Computed values

The band of the bend of SiH bonded to two Cl and Si (the higher in wavenumber of 2 such; one mode per cell) at the reacting site after the step SiHCl3(g) → SiHCl2* + Cl* (at the two atoms of one dimer (bare Si and bare Si)) on Si(001)-(2×1) surface terminated with chlorine except at the reaction site (simulation cell of 2.4 nm²) was studied in rev-vdW-DF2 (remark: the product may have lower forms), where its harmonic frequency ω equals 759 1/cm.
Within PBEsol on HSE06 geometries, a carbon–scandium defect pair (C_O–Sc_Zr) in m-zirconium(IV) oxide (charge +1, spin 1, on the O site with 3 Zr at a mean 2.09 Å, about C1 symmetry, nucleus: O with 1 C at 1.31 Å, 1 Sc at 2.18 Å and 2 Zr at 2.22 to 2.86 Å, 1.31 Å from the atom with the most spin) is found to have an isotropic part of the ¹⁷O hyperfine tensor of -3.89 MHz, an axial component of the ¹⁷O hyperfine tensor, (A∥ − A_iso)/2 of 11.0 MHz, a ¹⁷O quadrupolar coupling constant CQ of -4.91 MHz and a local spin population from Voronoi analysis of 0.274 electrons.
Within r2SCAN on HSE06 geometries, a carbon–magnesium defect pair (C_O–Mg_Hf) in o-hafnium(IV) oxide (Pca21) (charge +1, spin 1/2, on the O site with 3 Hf at a mean 2.10 Å, about C1 symmetry, nucleus: O with 1 C at 1.41 Å, 2 Hf at 2.16 to 2.32 Å and 1 Mg at 2.34 Å, 1.41 Å from the atom with the most spin) (remark: the electron may be partly the host's own; in a test radical the isotropic part was over 25% off the all-electron value) is found to have an isotropic part of the ¹⁷O hyperfine tensor of -21.3 MHz and an axial component of the ¹⁷O hyperfine tensor, (A∥ − A_iso)/2 of -13.3 MHz.
Within r2SCAN+rVV10//rev-vdW-DF2, the H-transfer step from adsorbed CHCCH(O)CHCCH to the Rh(100) surface, CHCCH(O)CHCCH* → CHCCHCH(O)CC* + H* (remark: not checked against measurements) is found to have a reaction energy with each species adsorbed separately of 0.14 eV.
Within transition-state theory on rev-vdW-DF2//r2SCAN+rVV10, the ligand transfer F* + SiHCl(CH3)2 → H* + SiFCl(CH3)2, which hands H to a top Al atom (originally bonded to 6 F) on alpha-AlF3 (01-12), 6-fold coordinated site (cell area 1.92 nm²) (remark: r2SCAN+rVV10 missed its lab check on barriers; a higher saddle may lie on the way; a lower path may exist; the barrier may be largely the molecule's release from another site; the products lie above the transition state) is found to have a log10 of the gas-surface reaction rate per open site in s⁻¹ at 1 Torr and 150 °C, gas phase as the initial state of -1.5, a log10 of the gas-surface reaction rate per open site in s⁻¹ at 1 Torr and 250 °C, gas phase as the initial state of -1.4, a log10 of the gas-surface reaction rate per open site in s⁻¹ at 1 Torr and 350 °C, gas phase as the initial state of -1.2, a log10 k_ads→TS (s⁻¹) at 150 °C, adsorbed state as reactant of 0.6, a log10 k_ads→TS (s⁻¹) at 250 °C, adsorbed state as reactant of 2.7 and a log10 k_ads→TS (s⁻¹) at 350 °C, adsorbed state as reactant of 4.1.
Within rev-vdW-DF2, an ordered monolayer of the thiol C11H22S (R-SH → RS* + ½ H2, R = undec-10-enyl) on clean Ag(111) (remark: this kind of calculation missed its lab check; without the metal adatoms that real thiolates bind) is found to have a SAM packing density with the lowest energy per adsorbate (3.97 vs 4.63 vs 5.56) of 4.63 molecules/nm².
Within B2GP-PLYP-D3(BJ)//ωB97X-D3(BJ), the gas-phase dissociation Y(NH2)(NEtMe)2 → Y(NH2)(NEtMe) + NEtMe (remark: not checked against measurements) is found to have an energy required to break the bond at T = 0 K of 3.60 eV.
Within HSE06 on r2SCAN geometries, an O atom (bonded to 3 Ga; 2.91 Å from the defect) at an O vacancy (charge +2; the missing O was bonded to 3 Ga; nearest metals Ga at 2.1 Å, Ga at 2.4 Å, Ga at 2.5 Å, In at 3.2 Å and Ga at 3.3 Å) in indium gallium oxide (amorphous, 1 In per 2 Ga) (remark: such values missed their lab check; a learned potential made the glass) is found to have a ¹⁷O quadrupole coupling constant (C_Q) of 5.43 MHz.